DFT results

Task: estimate the DFT-HSE06 result for the B-S pair (B(Al)–S(N)) in w-aluminum nitride (lowest-energy configuration for each charge state) (remark: not checked against measurements).
Answer: relaxation volume in charge state -1 with the Fermi level at the valence band maximum 6.7 Å3, relaxation volume of the defect with charge -1, electron chemical potential at the CBM -0.3 Å3, linear strain dependence of the formation energy under in-plane biaxial tension on (001), defect charge -1, Fermi level pinned at the valence band edge -219 meV/%, lowest slope of formation energy vs. tensile strain among defect orientations, uniaxial stress along [100], charge -1, Fermi level at the valence band maximum -118 meV/% and strain coefficient of the formation energy (tension positive) for uniaxial loading along [100] with free lateral relaxation, most positive over orientations, charge -1, Fermi level at EV 4 meV/%

Q: What does HSE06 band edges on the r²SCAN+rVV10 line-up give for an orthorhombic (Pca2_1) Hf₀.₅Zr₀.₅O₂(001) ferroelectric capacitor with Pd(110) electrodes at zero bias (film thickness 8 cation planes, chemically ordered alloy, face-centered cubic palladium strained in-plane to match the film, atomically sharp interfaces, single-domain state, P measured from cubic fluorite) (remark: this method missed its lab check; an electrode reconstructed)?
A: The n-type SBH (polarization away from the interface) is 2.96 eV, the n-type SBH (polarization into the interface) is 3.44 eV, the p-type SBH (polarization away from the interface) is 2.80 eV and the hole barrier height for polarization directed toward the interface is 2.32 eV.